Task: estimate the SevenNet-l3i5 (machine-learned potential) result for NbNi<sub>2</sub>Si<sub>3</sub> (space group P-4m2, No. 115) (in the VNi<sub>2</sub>Si<sub>3</sub> lattice) (remark: without LO-TO splitting).
Answer: highest phonon wavenumber at q = 0 (without LO–TO splitting) 449 cm^-1